First-principles data

## amorphous In-Ga-Zn-O (In:Ga:Zn = 2:1:2), Ga atom (bonded to 4 O; to 5 O without the defect; 2.21 Å from the defect) at an O vacancy (charge 0; the missing O was bonded to 2 In and 2 Ga; nearest metals In at 1.9 Å, Ga at 2.1 Å, Ga at 2.2 Å, In at 2.4 Å and Zn at 2.9 Å)
LAK on r2SCAN geometries results
remark: such values missed their lab check; a learned potential made the glass; it may ionize in a larger cell; the sign means little, as η is near 1
nuclear quadrupole coupling constant C_Q of ⁷¹Ga: 15.7 MHz

## α-cristobalite SiO2(101) with 2.4 OSiMe3 and 2.4 OH per nm², surface O atom (bonded to H and Si, and to Si of the adsorbate; 3.3 Å below the adsorbate-free surface's top heavy atom) beside intact adsorbed SiH2, coverage 0.61 per nm²
HSE06 ΔSCF on r2SCAN+rVV10 geometries results
remark: its lab check passed, but had no case like this; one of several forms of this termination; at best metastable, as a reacted form is lower
O 1s binding energy (referenced to the vacuum level of the adsorbate-free surface, calibrated to one measured line): 539.17 eV
O 1s binding energy shift relative to the substrate peak: 1.94 eV

## (001)-oriented polar orthorhombic HfO2 (space group Pca2_1) between short-circuited (110)-oriented tantalum electrodes, 8 cation monolayers, bcc tantalum epitaxially strained to the film, atomically sharp interfaces, single domain, P measured from cubic fluorite
r2SCAN+rVV10 results
remark: this method missed its lab check; includes any change in the interface's bonding
change in electron barrier height on polarisation reversal (pointing away from the electrode minus towards it): -0.69 eV
λ_eff of the electrode/film interface: -0.050 Å

## hydroxylated monoclinic HfO2(-111) with terminal and bridging OH densities of 2.3 and 2.3 nm⁻² respectively, band of the C-H stretch of CH3 bonded to C (the higher in wavenumber of 2 such; one mode per cell) at the reacting site after the step O-H* + AlEt3 → O-AlEt2* + C2H6, computational cell 1.3 nm² in area
DFT (PBEsol) results
remark: not checked against measurements; the product may have lower forms; rough, from few k-points
per-cell infrared absorption intensity summed over x and y in the surface plane: 10 km/mol

## zinc blende SiGe, Ag atom occupying a Si lattice site, an ordered alloy, charge -1, spin 1, about C3v symmetry, nucleus: Ge with 3 Si at 2.36 to 2.37 Å and 1 Ag at 2.44 Å, 2.44 Å from the atom with the most spin
r2SCAN on HSE06 geometries results
remark: the ground state is unsure; rough, as it's sensitive to the k-mesh; the isotropic part lacks core polarization
⁷³Ge isotropic HF parameter a: 4.57 MHz
⁷³Ge dipolar hyperfine constant T (A∥ = a_iso + 2T): 0.18 MHz

## AlN(0001) otherwise covered with H, reaction SiH2Cl2(g) + NH2* → NH(SiH2Cl)* + HCl(g) (exchange with a surface group; the molecule's Si atom gives one of its own H atoms to the leaving group, and takes the surface's) at a surface Al atom, H on three top atoms in four, a neighbouring Al bears H, 1.00 nm² cell
HSE06-D3(BJ)//r2SCAN+rVV10 results
remark: its k-points omit Γ, so the gap may be too wide; the surface rearranged as it relaxed
calculated thin-slab band gap including surface states before the reaction: 5.01 eV
E_HOMO − E_vac of the slab before the reaction step: -8.07 eV
slab LUMO energy relative to vacuum before the reaction step: -3.06 eV
calculated post-reaction bandgap of the thin slab with surface states included and any volatile product desorbed: 4.81 eV
energy of the slab's highest occupied state with respect to vacuum after reaction and desorption of any gaseous byproduct: -7.58 eV
slab LUMO energy relative to vacuum after the reaction step (any gaseous product removed): -2.77 eV

## SiHCl3* → SiHCl2* + Cl* on NbSi2(10-12), Si-terminated, 3.9 N(CH3)2 nm⁻² precoverage, slab area 1.53 × 10⁻¹⁴ cm² per cell
RPBE//rev-vdW-DF2 results
remark: the barrier may be too low, as DFT didn't follow the whole path; the reactant is unbound in this method, so this means little
reaction barrier measured from the adsorbed reactant: 2.02 eV

## amorphous In-Ga-Zn-O (In:Ga:Zn = 1:3:6), O atom (bonded to 2 Ga and 1 Zn; 3.32 Å from the defect) at two interstitial H from a split H2 (charge 0; as one H on metal and a hydroxyl; the metals nearest to either H are Zn at 1.7 Å, Zn at 1.8 Å, Ga at 2.3 Å, Zn at 2.5 Å and In at 2.7 Å)
HSE06 on r2SCAN geometries results
remark: such values missed their lab check; a learned potential made the glass
C_Q(¹⁷O): 5.64 MHz

## elementary step HCN* + * → CH* + N* on Pt(111)
r2SCAN+rVV10//rev-vdW-DF2 results
remark: not checked against measurements
reaction energy with each species adsorbed separately: -0.75 eV

## V_O near an interface of ZrO2/SiO2/Si(001), interface 3, second contact of SiO2 with ZrO2, 0.8 Å into a-SiO2, Si/Zr coordination 1/2
HISS results
remark: one site in one model; shallow levels aren't counted; a nearby site is lower; a lower state of another sort isn't counted
stable charge state q for E_F = E_V (Si): 2 e
stable defect charge at the n-type limit of the Si gap (E_F = E_CBM): 0.00 e

## bare Al(111), band of the rock of CH3 bonded to C (4 modes per cell) at the reacting site after the step Ru(dmbd)(CO)3 → Ru(dmbd)(CO)2* + CO* (dmbd = 2,3-dimethylbutadiene), 1.1 nm² cell
r2SCAN+rVV10 results
remark: such values missed their lab check in r2SCAN+rVV10; the product may have lower forms
lowest harmonic frequency in the band: 996 1/cm
harmonic vibrational frequency of the band's highest mode: 1041 1/cm

## tetragonal SrTiO3 in I4/mcm, Au on Ti's site, net spin 1 μB at charge 0 and 0 μB at charge -1
DD-r2SCAN results
remark: one charge is never the lowest (negative U); depends on the cell's size; may include a distortion of the host itself
acceptor level (0/-1) above E_v: 2.05 eV
acceptor level (0/-1) below E_c: 1.70 eV

## ZrSi2 in #63, Pd impurity, rich limits from the elemental reference phases or the onset of spontaneous vacancy formation, neglecting secondary compound phases
RPBE on r2SCAN geometries results
remark: the same calculation in r2SCAN missed its lab check
Q (V_Zr mechanism, equilibrium, Zr-rich, from the most stable site): 10.06 eV
Zr-rich equilibrium activation enthalpy of diffusion via V_Si, with its most stable site as the zero of energy: 1.49 eV
Si-rich equilibrium activation enthalpy of diffusion via V_Zr, with its most stable site as the zero of energy: 5.91 eV
Q (V_Si mechanism, equilibrium, Si-rich, from the most stable site): 2.31 eV

## H interstitial in amorphous In-Ga-O (In:Ga = 2:1), average of all samples
HSE06 + transition-state theory with r2SCAN prefactors results
remark: a learned potential made the glass; the activation energy is too high, to judge by measurements
lg(D / cm² s⁻¹) at 100 °C for q = +1: -18.5

## Ni3Si in #221, bound Cl–vacancy pair, with the vacancy on the Ni site,, relative to the vacancy-free host, Cl adjacent to 4 Ni and 4 Si, HCl as Cl source and H2 as by-product, pure Ni as reservoir for the removed Ni
r2SCAN meta-GGA results
remark: not checked against measurements
solution energy without ZPE correction: 4.97 eV
zero-point-corrected energy of solution ΔE_sol: 4.98 eV

## K on Pd's site in amorphous Pd80Si20, mean over sites
r2SCAN meta-GGA results
remark: not checked against measurements; a learned potential made the glass; some hops differ from the host atom's; only 1 site gave a value; sites were chosen for an easy hop of the host's atom
E_bind to an adjacent Pd vacancy (> 0 for attraction): 0.87 eV